Computed values

At the r²SCAN level, AlAu3La in P63/mmc shows a n(Al 3p) per atom summed over filled states of 2.4 and an occupied Al 3p band center relative to the Fermi level of -4.07 eV.